With detailed balance with unit sticking on rev-vdW-DF2, we obtain for SiCl2F2* on Si-terminated IrSi(011) (setting with b < a < c) (remark: this method missed its lab check on binding energies) a log10 k_des(200 °C) in s⁻¹ of 12.7, a log10 k_des(300 °C) in s⁻¹ of 13.1 and a log10 k_des(400 °C) in s⁻¹ of 13.5. With RPBE, we obtain for 6-atom ruthenium cluster on the (111) surface of silver (most stable structure located, not reacted with the substrate) (remark: the same calculation in r2SCAN+rVV10 missed its lab check; the program warned about an electronic state) a detachment energy of one atom to an isolated adatom of 3.16 eV. With r²SCAN, we obtain for a pair made of sulfur at the oxygen position and nitrogen at the oxygen position in monoclinic hafnia (space group P21/c, monoclinic) (charge +1, on the O site with 3 Hf at 2.04 to 2.14 Å, atom: N with 1 S at 1.72 Å and 3 Hf at 2.11 to 2.22 Å, part of the defect) a ground-state partial charge on nitrogen from Bader analysis of -1.38 e. Calculations on an O atom (neighbours In at 2.07 Å (which has 3 O), In at 2.16 Å (6 O), In at 2.28 Å (6 O), In at 2.36 Å (6 O); 3.08 Å from the defect) at an O vacancy (charge +1; the missing O was bonded to 3 In; nearest metals In at 1.8 Å, In at 2.0 Å, In at 2.2 Å, In at 3.6 Å and In at 3.6 Å) in amorphous In-Zn-O with In:Zn = 5:1 with HSE06 on r2SCAN geometries (remark: not checked against measurements; a learned potential made the glass; this form is never the stable one in HSE06) yield an A_iso(¹⁷O) of -26.6 MHz, a smallest-magnitude principal value of the ¹⁷O hyperfine tensor of -14.4 MHz, a principal ¹⁷O HFCC (middle in magnitude) of -14.6 MHz and a ¹⁷O hyperfine tensor eigenvalue of greatest magnitude of -50.9 MHz. Calculations on an O vacancy near the interface of HfO2/SiO2 on Si(110) (1.2 Å into the amorphous SiO2 from interface 1, the upper (110) face of Si against SiO2, total charge 0, reaction: Si-Si + H2 → Si-H + H-Si) with RPBE (remark: one path at one site in one model; not checked against measurements) yield a ΔE‡ (forward) of 1.32 eV, a reverse reaction barrier of 2.25 eV and a reaction energy of -0.93 eV. With LDA, we obtain for RP Sr3Ti2O7 ((001) film at +3% biaxial strain, space group Cmc21) (remark: not checked against measurements) a calculated band-gap energy of 2.21 eV. With r2SCAN-D4/SMD//B3LYP-D4, we obtain for the breaking of the Si-O bond in a cluster model of SiO2, Si(OH)2F-OSiH3, by aqueous H2O2 along a pathway that preserves the latter's O-O bond (extra explicit waters: 3, etchant: 1 M, mechanism: associative) (remark: this method missed its lab check; the change with temperature is unreliable) a lg(k/s⁻¹) per bond from Eyring theory at 80 °C and c(etchant) = 1 mol/L of 0.8. Calculations on the (21-32) twin boundary of hexagonal close-packed Ti with RPBE (remark: the same calculation in r2SCAN missed its lab check; may depend on the cell's size) yield an EGB of 0.744 J/m². Calculations on a pair made of nitrogen at the oxygen position and magnesium at the silicon position in α-quartz silica (space group P3221, trigonal) (charge -1, spin 1, about C1 symmetry, nucleus: Mg with 3 O at 1.84 to 1.86 Å and 1 N at 2.12 Å, part of the defect, 2.12 Å from the atom with the most spin) with DD-PBE0 on HSE06 geometries (remark: the isotropic part lacks core polarization) yield a ²⁵Mg isotropic hyperfine coupling constant of 1.34 MHz and a ²⁵Mg axial hyperfine parameter b (A∥ = a + 2b) of -0.41 MHz. Calculations on Ge (Fd-3m) with In on 0.781% of the Ge sites (3.4×10²⁰ cm⁻³) (periodic array of neutral dopants, at the undoped r2SCAN lattice, no spin-orbit coupling, conduction band edge taken at L) with r²SCAN (remark: the same calculation in HSE06 missed its lab check; the band edge that is followed isn't the host's outermost in this method) yield a calculated dopant-induced band-gap change ΔEg between host-derived band edges of -0.052 eV. Calculations on O trapped at a vacancy in Ru (space group P63/mmc) (vacancies in equilibrium, under 1 bar of O2, if no compound forms) with r2SCAN+rVV10 on rescaled r2SCAN geometries (remark: not checked against measurements) yield a log₁₀ ceq (dissolved O atoms per host atom, T = 100 °C) of -23.9, a log₁₀ ceq (dissolved O atoms per host atom, T = 400 °C) of -15.2 and a log₁₀ ceq (dissolved O atoms per host atom, T = 800 °C) of -11.1. With r2SCAN-D4/SMD//B3LYP-D4, we obtain for the reaction HCl + Ti(NH2)3(NHTi(NH2)3) → TiCl(NH2)3 + Ti(NH2)4 in aqueous solution (pure water as a continuum only, non-dissociated solutes at 1 mol/L) (remark: checked against only a few measurements) a ΔrG(25 °C) of -90.9 kJ mol⁻¹.